Simulation summary

PBE run on orthorhombic tridymite (SiO2) in C2221, (110) facet, film thickness 8.8 Å finished: mean distance to the nearest neighbour = 1.614 Å, distance between the film's outermost nuclei = 6.580 Å, shortest distance between two atoms = 1.548 Å